Crystal  Symmetry  Case  observed  Functional  Remark  top zone-centre optical mode [cm-1]
columbite titanium(IV) oxide  -  under +1.8% shear between [001] and [100]  unstrained TiO2 (rutile, P42/mnm): highest zone-centre phonon 826 cm⁻¹ (single crystal, B2g mode)  r²SCAN  without LO-TO splitting  822
Cu2LiSi  Fm-3m  P = 15 GPa  -  DFT-LDA  without LO-TO splitting  520
Ba2BiNSr  P4/mmm  -  -  DFT-LDA  without LO-TO splitting  154
KVI3  P63/mmc  -  -  B3LYP  not the ground state; without LO-TO splitting  212
CsSbZn  F-43m  -  -  DFT-LDA  without LO-TO splitting  110
S5SeSn3  P3m1  +0.75% (0001) biaxial strain  -  rVV10  without LO-TO splitting  318
H2LuO2Y  P-4m2  cell parameters taken from LaYO2H2  -  r²SCAN  without LO-TO splitting  1030
GeNaSb  P63mc  (0001)-plane biaxial strain: +2%, cell clamped out of plane  -  PET-OMat-S (machine-learned potential)  without LO-TO splitting  210
K3NbO4  I4/mmm  -  -  MACE-MPA-0 (machine-learned potential)  without LO-TO splitting  740
LaPtTe  P-6m2  -  -  r²SCAN  without LO-TO splitting  174
MgSc2Se4  R3m  -  -  r²SCAN  without LO-TO splitting  322
MnPd2Pb  Fm-3m  +2.4% biaxial strain in the (001) plane  -  HSE  without LO-TO splitting  162
PdSiZr  Pnma  -  -  GGA-PBEsol  without LO-TO splitting  367
Be2SSe  I-42d  -  -  PET-OMat-S (machine-learned potential)  without LO-TO splitting  623
LiNi9Pd2  P-3m1  -  -  PET-OMat-S (machine-learned potential)  without LO-TO splitting  450
β-Ti3Au  Pm-3n  -  -  EAM (force field)  without LO-TO splitting  371
CdTe6Zn5  P3m1  -  -  GGA-PBEsol  without LO-TO splitting  199
Heusler AlCo2Ti  -  uniaxially strained by +2% along [110]  -  SevenNet-l3i5 (machine-learned potential)  without LO-TO splitting  266
CsLaSTe  R3m  -  -  r²SCAN  without LO-TO splitting  201
CSiTi3  Pm-3m  cell parameters taken from Ti3GaC  -  PET-OMat-S (machine-learned potential)  without LO-TO splitting  672
BiPSc2  P63/mmc  +0.5% (11-20) biaxial strain  -  r²SCAN  without LO-TO splitting  299
CdS4TeZn4  R3m  -  -  MACE-MPA-0 (machine-learned potential)  without LO-TO splitting  303
PdPtSb  F-43m  -  -  GGA-PBEsol  without LO-TO splitting  183
CGe6Si  R3m  uniaxially strained by +1% along [0001]  -  r²SCAN  without LO-TO splitting  728